Simulation summary

Formula & Symmetry & System & Theory & Result \\
\hline
α-BeO & - & B–vacancy complex (BBe–VBe), charge state -1, Cs symmetry & HSE06 at r2SCAN's lattice & shortest B–O bond length at the defect 1.419 Å \\
Si₂N₂O & Cmc2₁ & B–O complex (BSi–ON), charge state 0, C1 symmetry & HSE06 at r2SCAN's lattice & length of the defect's B-O bond 1.380 Å; mean O–Si distance (defect O to 2 Si neighbours) 1.642 Å \\